Computed values

r2SCAN on HSE06 geometries gives the C_O–Ge_Al complex in sapphire (Al2O3) (q = +1, S = 1, approximate C1 symmetry) a summed spin population Σρ(Al) of 0.15 electrons, a summed spin population Σρ(C) of 1.43 electrons, a summed spin population Σρ(Ge) of 0.00 electrons and a summed spin population Σρ(O) of 0.42 electrons.